Computed values

Within r2SCAN, a vacancy of Ga next to interstitial H in beta-Ga2O3 in C2/m (on the Ga site with 4 O neighbours at a mean 1.84 Å, net spin 2 μB at charge 0 and 1 μB at charge -1, in a metastable form at charge 0) (remark: one charge is never the lowest (negative U); the spin is unsure; the host also self-traps holes; from an extrapolated curve; such barriers missed their lab check, and real ones can be far lower) is found to have a classical capture barrier from the configuration-coordinate curves (hole capture at charge -1) of 0.04 eV and a Marcus capture barrier (hole capture at charge -1) of 0.08 eV.
Within HSE06, Al on Si's site next to interstitial H in beta-Si3N4 in P63/m (net spin 0 μB at charge 0 and 1 μB at charge -1, in a metastable form at charge 0) (remark: a lower electronic state was found; one charge is never the lowest (negative U); the carrier changes its orbital on the way; one vibration describes it poorly; from an extrapolated curve; such barriers missed their lab check, and real ones can be far lower) is found to have a classical capture barrier from the configuration-coordinate curves (electron capture at charge 0) of 0.38 eV, a Marcus capture barrier (electron capture at charge 0) of 0.39 eV and a Marcus capture barrier (hole capture at charge -1) of 0.09 eV.
Within HSE06, the Li–Au complex (Li_i–Au_Si) in diamond cubic Si in Fd-3m (overall spin moment 3 μB when the defect charge is +1, 2 μB when it is 0) (remark: the spin is unsure; from an extrapolated curve; such barriers missed their lab check, and real ones can be far lower) is found to have a classical capture barrier from the configuration-coordinate curves (electron capture at charge +1) of 1.51 eV.
Vanadium (V, which isn't a vacancy) on Zr's site in monoclinic ZrO2 in P21/c (net spin 1 μB at charge +2 and 0 μB at charge +1) was studied in DD-r2SCAN (remark: the same atoms are lower as another defect; the host also self-traps holes; from an extrapolated curve; such barriers missed their lab check, and real ones can be far lower), where its classical capture barrier from the configuration-coordinate curves (hole capture at charge +1) equals 0.03 eV and its Marcus capture barrier (hole capture at charge +1) equals 0.03 eV.
The Zn–N complex (Zn_Ga–N_O) in ZnGaInO4 in P2/m (ordered cation arrangement, O site bonded to 2 Ga and 2 Zn at 2.03 Å on average, net magnetization 1 μB (q = -1), 0 μB (q = -2)) was studied in r2SCAN (remark: the pair isn't bound at some charges; such barriers missed their lab check, and real ones can be far lower), where its classical capture barrier from the configuration-coordinate curves (electron capture at charge -1) equals 0.23 eV, its Marcus capture barrier (electron capture at charge -1) equals 0.22 eV, its classical capture barrier from the configuration-coordinate curves (hole capture at charge -2) equals 0.49 eV and its Marcus capture barrier (hole capture at charge -2) equals 0.21 eV.
Within HSE06, a Si self-interstitial in zinc blende SiC (overall spin moment 1 μB when the defect charge is +3, 2 μB when it is +2) (remark: the spin is unsure; the carrier changes its orbital on the way; depends on the cell's size; from an extrapolated curve; such barriers missed their lab check, and real ones can be far lower) is found to have a classical capture barrier from the configuration-coordinate curves (electron capture at charge +3) of 0.32 eV.
Ti-site Tc in rutile TiO2 (overall spin moment 2 μB when the defect charge is +1, 3 μB when it is 0) was studied in HSE06 (remark: depends on the cell's size; such barriers missed their lab check, and real ones can be far lower), where its classical capture barrier from the configuration-coordinate curves (electron capture at charge +1) equals 0.26 eV and its Marcus capture barrier (electron capture at charge +1) equals 0.29 eV.
Within r2SCAN, O-site S in ordered Hf0.5Zr0.5O2 in Pc (at an O site coordinated by 2 Hf and 2 Zr (mean distance 2.19 Å), magnetic moment 1 μB in charge state +5 and 0 μB in charge state +4, metastable configuration in charge state +4) (remark: it has rearranged away from the named sites; one charge is never the lowest (negative U); an unsure charge correction; one vibration describes it poorly; a lower structure may be missing; from an extrapolated curve; such barriers missed their lab check, and real ones can be far lower) is found to have a classical capture barrier from the configuration-coordinate curves (electron capture at charge +5) of 1.74 eV and a Marcus capture barrier (electron capture at charge +5) of 0.78 eV.